Calculated properties

At the r2SCAN+D4 level, Br5 Nb1 Se2 Y1 (F222) shows a total magnetic moment per atom of 0.00 Bohr magnetons per atom.